First-principles data

We ran HSE on an As dangling bond (backed by one As, one Ga and one In) with added Cl near the interface of Al2O3 on As-terminated In0.5Ga0.5As(001) (1.3 Å into the In0.5Ga0.5As from interface 2, the lower As-terminated (001) face of In0.5Ga0.5As against Al2O3) (remark: one site in one model; the passivant also bonds to other atoms; this method missed its lab check) and found that its isotropic As-75 hyperfine coupling of the atom with the most spin (charge state +1) is 74.8 MHz.
We ran r²SCAN on Hf at the Cu/TaN coincidence phase boundary, (111) plane of Cu against the Ta-terminated (0001) plane of WC-type TaN (one solute atom per 0.66 nm², with TaN strained -0.6% and -0.6% to fit a 4:3 surface-cell match at 30° rotation) (remark: not checked against measurements; an idealized interface, with no sites tried inside the TaN) and found that its segregation energy from a substitutional site in bulk Cu (negative if bound) (most stable site) is -0.16 eV.
We ran ωB97X-D3(BJ) on the gas-phase abstraction Cu(dmap)2 + CH3 → Cu(CH3N(CH3)CH2C(CH3)O)(dmap) + CH4 (dmap: 1-dimethylamino-2-propoxide) and found that its reaction entropy at 298 K and 1 bar is 8.2 J/(mol K) and its zero-point contribution to the reaction enthalpy is 3.4 kJ/mol.
When the Ge(P) defect in zinc-blende InP (charge 0, spin 1/2, about C1 symmetry, nucleus: P with 4 In at 2.56 to 2.59 Å, 4.11 Å from the atom with the most spin) is calculated with HSE (remark: sensitive to the k-mesh; the isotropic part lacks core polarization), the isotropic ³¹P hyperfine coupling a is 41.9 MHz and the axial ³¹P hyperfine coupling b (A∥ = a + 2b) is 26.5 MHz.
We ran harmonic transition-state theory on rev-vdW-DF2 on CCCHCCC* → CCHCC* + C2* on the Al/Ir-terminated IrAl(110) surface with 15.6 preadsorbed Al atoms/nm² (1.02 nm² surface supercell) (remark: this method missed its lab check on clean surfaces' barriers; the surface itself rearranges; an adsorbed state may be short-lived; the barrier may be too high, as the path starts above the reactants' lowest state) and found that its log10 of the forward rate constant in s⁻¹ (200 °C) is -6.2, its log10 of the forward rate constant in s⁻¹ (300 °C) is -2.8, its log10 of the forward rate constant in s⁻¹ (400 °C) is -0.3 and its log10 of the backward rate constant in s⁻¹ (300 °C, per site at unit coverages) is 0.7.
We ran PBEsol on HSE06 geometries on the Ga(Al)–Zn(Al) pair in wurtzite AlN (charge 0, spin 1/2, about Cs symmetry, nucleus: N with 3 Al at 1.90 Å and 1 Zn at 2.21 Å, with the most spin) and found that its isotropic ¹⁴N hyperfine coupling a is 11.0 MHz, its axial ¹⁴N hyperfine coupling b (A∥ = a + 2b) is 19.2 MHz, its quadrupole coupling eQVzz/h of ¹⁴N is 3.66 MHz and its net spin on the atom (in its Voronoi cell) is 0.404 electrons.
We ran HSE06 on r2SCAN geometries on an O atom (bonded to 4 Zn at 1.98 to 2.11 Å) in amorphous In-Zn oxide (In:Zn = 1:3) (defect-free, quenched sample 5) (remark: such values missed their lab check; a learned potential made the glass) and found that its quadrupole coupling C_Q of ¹⁷O is -2.23 MHz.
We ran r2SCAN+rVV10 on rev-vdW-DF2 geometries on an ordered monolayer of the thiol C11H25NS (R-SH → RS* + H*, R = 11-aminoundecyl, H* on a surface anion) on clean GaN(101̄0) surface (areal density 4.06 nm⁻², 2-molecule supercell) (remark: not checked against measurements) and found that its reaction energy per molecule (from the uncoated surface and the gas, negative if favourable) is -3.91 eV.
We ran HISS on the Cd(In) defect in c-In₂O₃ (6-fold O-coordinated In site, mean distance 2.19 Å, total magnetic moment 1 μB for q = 0 and 0 μB for q = -1) (remark: the host also self-traps holes; such barriers missed their lab check, and real ones can be far lower) and found that its Marcus capture barrier (hole capture at charge -1) is 0.04 eV.
When a Zn atom (bonded to 4 O at 1.89 to 2.08 Å) in Ga-Zn-O in the amorphous phase (Ga:Zn at. ratio 5:1) (pristine structure from quench run 8) is calculated with r²SCAN (remark: such values missed their lab check; a learned potential made the glass), the quadrupole coupling C_Q of ⁶⁷Zn is -26.3 MHz and the field-gradient asymmetry η is 0.60.
When a surface Al atom (bonded to 3 O, and to O of the adsorbate; 0.1 Å below the adsorbate-free surface's top heavy atom) beside intact adsorbed acetylacetone (enol) on pristine am-Al₂O₃ surface (adsorbed at a surface density of 0.90 × 10¹⁴ per cm²) is calculated with HSE06 ΔSCF on r2SCAN+rVV10 geometries (remark: one small patch, and a learned potential made the glass; its calibration, in a metal, may not carry over; at best metastable, as a reacted form is lower), the core-level Al 2p3/2 binding energy (from the vacuum level of the adsorbate-free surface, calibrated to one measured line) is 79.54 eV.
When vacancy-mediated Bi diffusion in NbN (P6̄m2) (substituting for Nb, as a complex with a vacant Nb site) is calculated with RPBE on r2SCAN geometries (remark: the same calculation in r2SCAN missed its lab check), the activation energy of diffusion at a fixed vacancy concentration is 2.36 eV.
We ran RPBE ΔSCF on r2SCAN+rVV10 geometries on a C atom (in C2H6Al; bonded to 3 H and Al) of the adsorbed product of the step AlHMe2 → AlMe2* + H* on clean Mo(110) (adsorbed at a surface density of 0.89 × 10¹⁴ per cm²) (remark: not checked against measurements; the product may have lower forms) and found that its core-level C 1s binding-energy shift (relative to C bonded to 3 H and Al in gaseous AlHMe2, after adding the adsorbate-free surface's work function) is -1.80 eV.
We ran r2SCAN+rVV10 on a loss peak (mostly the O-H stretch of OH bonded to two Zn) in the infrared difference spectrum (after less before, reacting groups only, field normal to the surface, 20 cm-1 line width) of the step O-H* + O-ZnEt* → (O)2Zn* + C2H6 (earlier: ZnEt2 binds at O-H and loses Et as C2H6) on a-InGaZnO₄ (6.9 OH/nm²) (1.2 nm² supercell) (remark: such values missed their lab check in r2SCAN+rVV10; one small patch, and a learned potential made the glass; the product may have lower forms) and found that its harmonic wavenumber is 3759 cm-1.
We ran HISS on Nb on Hf's site next to Si on Hf's site in monoclinic HfO2 (P21/c) (net spin 0 μB at charge +1 and 1 μB at charge 0) (remark: such values missed their lab check) and found that its vertical emission energy if radiative (electron capture at charge +1) is 1.09 eV and its vertical photoionization energy (electron release from charge 0) is 3.13 eV.
When the reaction N(surface) + 3 HCl(g) → 3 Cl(surface) + NH3(g) on initially clean VN(100) with 6.0 nm⁻² of N replaced, each by 3 Cl (surface unit cell of 0.67 nm²) is calculated with rev-vdW-DF2//r2SCAN+rVV10 (remark: not checked against measurements; a rebuilt layer, which a real surface needn't reach; its electronic state is in doubt), the mean reaction energy (from zero up to this coverage) is -1.40 eV and the mean reaction energy (from 3.0 per nm² up to this coverage) is -0.47 eV.